Task: estimate the rev-vdW-DF2 result for the band of the skeletal bend at Si bonded to C and three O (the lower in wavenumber of 2 such; 2 modes per cell) at the reacting site after the step O-H* + SiPh(OMe)3 → O-SiPh(OMe)2* + MeOH on amorphous SiO$_2$ with 4.1 OH/nm² (1.5 nm² cell) (remark: not checked against measurements; one small patch, and a learned potential made the glass; the product may have lower forms; less sure, as it couples to atoms that were held).
Answer: IR intensity per cell with the field normal to the surface 22 km/mol

Task: estimate the rev-vdW-DF2 result for the band of the antisymmetric Si-H stretch of SiH3 bonded to Si (4 modes per cell) at the reacting site after the step Si2H6(g) → SiH3* + SiH3* (at an adatom and the nearest rest atom (bare Si and bare Si)) on clean Si(111)-2×2 with adatoms (1.5 nm² cell) (remark: not checked against measurements; the product may have lower forms).
Answer: IR intensity per cell with the field normal to the surface 1.5 km/mol

Q: What does r2SCAN+rVV10 give for the band of the O-H stretch of hydrogen-bonded OH bonded to two Al (one mode per cell) at the reacting site before the step O-H* + O-HfCl3* → (O)2HfCl2* + HCl (earlier: HfCl4 binds at O-H and loses Cl as HCl) on hydroxylated α-Al$_2$O$_3$(0001) surface with 15.3 bridging OH groups per nm² (1.4 nm² cell) (remark: not checked against measurements)?
A: The IR intensity per cell with the field normal to the surface is 7.8 km/mol.

Task: estimate the r2SCAN+rVV10 result for the band of the bend of NH bonded to Mo and N (mixed with the rock of NH2 bonded to N; the higher in wavenumber of 2 such; one mode per cell) at the reacting site after the step N-MoF5* + N2H4 → N-MoF4(NHNH2)* + HF (earlier: MoF6 binds at N-H and loses F as HF; one surface proton had also moved) on (0001) surface of β-Si$_3$N$_4$ bearing 6.0 NH$_2$ and 6.0 NH per square nanometer (1.5 nm² cell) (remark: not checked against measurements; the product may have lower forms).
Answer: IR intensity per cell with the field normal to the surface 0.6 km/mol

Q: What does rev-vdW-DF2 give for the band of the symmetric N-H stretch of weakly hydrogen-bonded NH2 bonded to Al (6 modes per cell) at the reacting site before the step N-H* + HfCl4 → N-HfCl3* + HCl on AlN(10-10), with one NH2 on each top Al and one H on each top N (0.9 nm² cell) (remark: not checked against measurements)?
A: The IR intensity per cell with the field normal to the surface is 1.2 km/mol.

Task: estimate the PBEsol result for the band of the antisymmetric C-H stretch of CH3 bonded to N (the higher in wavenumber of 2 such; 3 modes per cell) at the reacting site after the step Ge-H* + Hf(NMe2)4 → Ge-Hf(NMe2)3* + HNMe2 on H-saturated Ge(100)-2×1 (two H per dimer, one on each Ge) (1.3 nm² cell) (remark: not checked against measurements; the product may have lower forms; rough, from few k-points).
Answer: IR intensity per cell summed over both in-plane directions 47 km/mol